Calculated properties

An ultrathin sheet of rhombohedral PtSnTiS$_{6}$ (space group No. 146) (4 layers thick) was studied in r2SCAN+rVV10 (remark: doubtful: the cells may differ in a second way, such as a distortion that only some of them made, so their differences needn't come from the stated change), where its IP equals 6.62 eV.
Within HISS+SOC, the orthorhombic Ac$_{2}$CsF$_{7}$(100) surface (space group No. 65) (11.6 Å thick) is found to have an IP of 9.31 eV.
The (010) surface of MgTe (space group Pmmn) (14.0 Å film) was studied in LAK, where its IP equals 6.00 eV.
Within r2SCAN, the tetragonal ordered Cd$_{0.2}$Hg$_{0.8}$Te(100) surface (space group No. 119) (9.2 Å thick) is found to have an IP of 5.19 eV.
Within r2SCAN+D3(BJ), an ultrathin sheet of monoclinic Al$_{3}$B$_{5}$N$_{5}$P$_{3}$ (space group No. 8) (2 layers thick) (remark: doubtful) is found to have an IP of 4.92 eV.
the rhombohedral SnCdPb$_{2}$Te$_{4}$(11$\bar{2}$0) surface (space group No. 160) (6.7 Å thick) was studied in r2SCAN, where its IP equals 4.77 eV.
Within HSE06, the monoclinic HgRbBr$_{3}$(001) surface (space group No. 12) (15.3 Å thick) is found to have an IP of 7.11 eV.
Al substituting for In (site 1 of 2) in a sheet of In2Te3 (1 in 14) was studied in r2SCAN, where its IP equals 4.83 eV.
Within HSEsol, the orthorhombic LaPTe(010) surface (space group No. 62) (8.0 Å thick) is found to have an IP of 4.75 eV.
An ultrathin sheet of monoclinic ordered PtS$_{0.75}$Se$_{1.25}$ (space group No. 6) (1-layer-thick film) was studied in vdW-DF-cx (remark: doubtful), where its IP equals 5.92 eV.
The (11-20) facet of lanthanum zinc chromium oxide (La2ZnCrO6) (space group R-3) (5.5 Å film) was studied in HSEsol, where its IP equals 5.97 eV.
The (100) surface of BaZnOS (space group Pca21) (6.2 Å film) was studied in vdW-DF3-opt1, where its IP equals 4.37 eV.